DFT results

1. SrTaIr (No. 129), (100) slab, 9.0 Å thick: vdW-DF2 (remark: doubtful: it includes the strain energy of another functional's geometry) surface energy 1.3 J m⁻²
2. TiTa (No. 65), (100) slab, 6.9 Å thick: SevenNet-0 (machine-learned potential) surface energy 2.0 J m⁻²
3. YAuAgIn (No. 216), (110) slab, 9.7 Å thick: TM (remark: doubtful: it includes the strain energy of another functional's geometry) surface energy 1.3 J m⁻²
4. LaPSe (No. 62), (010) slab, 11.6 Å thick: PET-OMAD-S (machine-learned potential) surface energy 0.7 J m⁻²
5. LaYZn2In2 (P-3m1), (11-20) surface, 9.3 Å film: vdW-DF3-opt2 (remark: doubtful: it includes the strain energy of another functional's geometry) surface energy 1.2 J m⁻²
6. HfRhSi (No. 62), (001) slab, 11.1 Å thick: SevenNet-l3i5 (machine-learned potential) surface energy 2.0 J m⁻²
7. Ru2AgCu3 (No. 38), (110) slab, 4.4 Å thick: DFT-HSE06 (remark: doubtful: it includes the strain energy of another functional's geometry) surface energy 1.1 J m⁻²
8. KCaBrI2 (P21/m), (100) surface, 17.5 Å film: PET-MAD-S 1.6 (machine-learned potential) surface energy 0.2 J m⁻²
9. Zr4PtAg (No. 123), (101) slab, 9.5 Å thick: DFT-PBEsol surface energy 2.0 J m⁻²
10. Zr2Co2Al (No. 71), (100) slab, 8.0 Å thick: DFT-r2SCAN surface energy 2.1 J m⁻²
11. YF3 (No. 165), (0001) slab, 3.5 Å thick: SevenNet-l3i5 (machine-learned potential) surface energy 0.4 J m⁻²
12. HfTa4Nb5 (No. 123), (101) slab, 12.9 Å thick: PET-OMAD-S (machine-learned potential) surface energy 2.4 J m⁻²
13. MgZrRh (Pnma), (001) surface, 16.3 Å film: PET-MAD-S 1.6 (machine-learned potential) surface energy 2.0 J m⁻²
14. Pd2AuAg2In2 (No. 12), (100) slab, 9.1 Å thick: WC (remark: doubtful: it includes the strain energy of another functional's geometry) surface energy 1.1 J m⁻²
15. CaPdAuGa2 (No. 129), (100) slab, 4.2 Å thick: HISS (remark: doubtful: it includes the strain energy of another functional's geometry) surface energy 0.9 J m⁻²
16. Ca2Mn2P2N (No. 12), (010) slab, 3.7 Å thick: DFT-PBEsol surface energy 1.6 J m⁻²
17. Cd2OSe (No. 36), (110) slab, 7.2 Å thick: DFT (LDA) (remark: doubtful: it includes the strain energy of another functional's geometry) surface energy 0.5 J m⁻²
18. Ta3Nb4Mn (P4/mmm), (110) surface, 6.8 Å film: SevenNet-0 (machine-learned potential) surface energy 2.4 J m⁻²
19. Ba2OHI (C2/m), (100) surface, 18.2 Å film: MACE-MPA-0 (machine-learned potential) surface energy 0.3 J m⁻²
20. Sc2C (R-3m), (11-20) surface, 13.2 Å film: DFT-r2SCAN surface energy 1.9 J m⁻²
21. Ni3Ge2 (No. 166), (0001) slab, 6.1 Å thick: DFT-HSE06 (remark: doubtful: it includes the strain energy of another functional's geometry) surface energy 1.5 J m⁻²
22. VTlF2 (No. 166), (11-20) slab, 9.8 Å thick: DFT-PBEsol surface energy 0.6 J m⁻²
23. O3-NaTiS2, (11-20) slab, 6.9 Å thick: DFT-HSE06 (remark: doubtful: it includes the strain energy of another functional's geometry) surface energy 0.5 J m⁻²
24. Mo6Ag (Fmmm), (001) surface, 15.8 Å film: EAM (force field) surface energy 2.1 J m⁻²